compound	symmetry	case	functional	remark	ionization potential (IP) [eV]
(001) SnZnO2 surface	#2	13.3 Å thick layer	HISS	-	6.02
(110) AgIn2SbTe2 surface	#36	13.7 Å thick layer	GGA-PBEsol	-	4.50
Na3GaI4	I4/mmm	(100) surface, 9.6 Å film	HSE	-	5.38
calcium metavanadate (CaV2O6)	#15	(001) facet, 11.1 Å thick layer	HSE	-	7.98
(11-20) InSnBr3 surface	#161	8.0 Å thick layer	HSE	-	6.09
(10-11) Ag2ZrCl6 surface	#148	10.9 Å thick layer	GGA-PBEsol	-	6.80
(11-20) Ba2SnTe3 surface	#164	9.5 Å thick layer	LDA	-	4.03
(100) CsHO surface	#62	6.6 Å thick layer	HSE	-	4.47
(11-20) Cd3ZnS2Te2 surface	#156	8.5 Å thick layer	GGA-PBEsol	-	5.59
germania (GeO2)	#12	(001) facet, 19.6 Å thick layer	HSE	-	9.60
(100) Li2ZnSiS4 surface	#82	5.5 Å thick layer	r2SCAN+D4	-	6.04
BaBi2O4	R-3m	sheet, 1 layer	PBEsol+D3(BJ)	-	4.63
CaHOF	Pmn21	(100) surface, 10.6 Å film	TASK	-	5.99
(100) La2GeS5 surface	#55	3.9 Å thick layer	r2SCAN+rVV10	-	6.18
(100) Cd2Zn3S4Se surface	#119	3.9 Å thick layer	AM05	-	5.70
ScSb5Se3Te6	#8	free-standing 2D crystal, layer number N = 1	HSE06+D3	doubtful	5.38
UV2O6	P-31m	(11-20) surface, 9.9 Å film	HSE	-	5.21
Sb4S3Te3	P2/m	sheet, 1 layer	rVV10	-	5.23
(010) Sc2Zr2O7 surface	#12	8.9 Å thick layer	HSE12	-	8.22
(11-20) ZnAlPS surface	#160	13.4 Å thick layer	HSE	-	6.34
HgTeCl	#2	free-standing 2D crystal, 3 ML	r2SCAN+D3(BJ)	-	5.54
(100) Pb2SnS3 surface	#59	12.4 Å thick layer	HSE	-	4.62
barium thioaluminate (BaAl2S4)	#125	(100) facet, 3.8 Å thick layer	rev-vdW-DF2	-	5.94
Zr3TiS8	R-3m	sheet, 3 layers	HSE06+D3	-	6.88